Computed values

Crystal, Space group, System, Method, Remark, Result
orthorhombic strontium aluminum selenide SrAl2Se4, No. 66, -, DFT-PBEsol, without LO-TO splitting, highest zone-center phonon 426 cm-1
monoclinic barium bismuth oxide BaBi2O4, No. 12, +1.2% biaxial strain in the (100) plane, PET-OMAD-S+D3(BJ) (machine-learned potential), -, volume 18 Å³/atom
tetragonal Ca-Ir-Sn compound CaIrSn, No. 129, at 6 GPa, SCAN+rVV10, -, density of states within about 0.2 eV of the Fermi level 0.435 states/eV per atom
Nb5Ru, P4/mmm, -0.8% uniaxial strain along [100], r2SCAN+rVV10, -, density of states within about 0.2 eV of the Fermi level 0.755 states/eV per atom
cubic Pt-Ag compound PtAg3, No. 221, -, DFT-r2SCAN, without LO-TO splitting, highest zone-center phonon 176 cm-1
monoclinic barium strontium lead sulfide BaSr2Pb3S6, No. 12, -, DFT-PBEsol, -, lowest optical phonon at the zone centre (negative if imaginary) 46.07 cm⁻¹; mean electronic relative permittivity 7.519; long-wavelength refractive index (mean over directions) 2.742
cubic Mg-Ga compound Mg3Ga, No. 221, -, optB88-vdW, -, volume 21 Å³/atom
KLiSe6At2, R3, -, PET-MAD-S 1.6 (machine-learned potential), -, lowest optical phonon at the zone centre (negative if imaginary) -71.54 cm⁻¹